| Crystal | Method | Remark | 0 K thermochemical threshold energy [eV] |
|---|---|---|---|
| gas-phase dissociative ionization e⁻ + CoEt(CO)4 → Co(CO)4⁺ + C2H5 + 2 e⁻ | ωB97M-V//ωB97X-D3(BJ) | not checked against measurements; far from the other functionals; the double hybrid and the other functionals disagree; a ground state's spin is unsure | 8.48 |
| gas-phase ion-pair formation e⁻ + Zr(OMe)4 → Zr(OMe)3⁺ + OCH3⁻ + e⁻ | CCSD(T)//ωB97X-D3(BJ) | not checked against measurements | 9.28 |